Calculated properties

Crystal & Symmetry & Method & Remark & Heat of formation [eV atom⁻¹] & lab value \\
\hline
AuMgRuZr & P4mm & DFT (LDA) & - & -0.50 & - \\
NTiV & P4/nmm & DFT-HSE06 & - & -1.33 & - \\
rubidium lead tribromide & Pnma & r²SCAN+rVV10 & doubtful: it includes the strain energy of another functional's geometry & -1.65 & - \\
Rb2O & P-3m1 & DFT-HSE06 & doubtful: it includes the strain energy of another functional's geometry & -0.86 & Rb2O (Fm-3m): formation enthalpy = -339 kJ/mol (298 K) \\
As₃H₄SbSr₄ & Cm & DFT-r2SCAN & - & -0.82 & - \\
Al₃As₅In₂ & I4̄m2 & DFT-PBEsol & - & -0.33 & - \\
Ca₄F₄STe & C2/m & DFT-r2SCAN & - & -3.32 & - \\
AlAs₆In₅ & P3m1 & DFT-r2SCAN & - & -0.41 & - \\
BaSrNi2Si2 & P4mm & MACE-MPA-0 (machine-learned potential) & - & -0.46 & - \\
Hf₃S & R3̄c & PET-OMat-S (machine-learned potential) & - & -0.63 & - \\
Ag₂Cl₆KSb & R3̄ & PET-MAD-S 1.6 (machine-learned potential) & - & -1.11 & - \\
N₂TaTi & P31m & SevenNet-0 (machine-learned potential) & - & -1.21 & - \\
SSeSn & P2₁/m & RPA@r²SCAN & - & -0.51 & - \\
Cd2Be3S3Se2 & Imm2 & PET-OMAD-S (machine-learned potential) & - & -0.76 & - \\
AsIn₅P₄ & Imm2 & DFT (LDA) & - & -0.22 & - \\
AsSc₄Te₃ & Cmmm & DFT (LDA) & - & -1.31 & - \\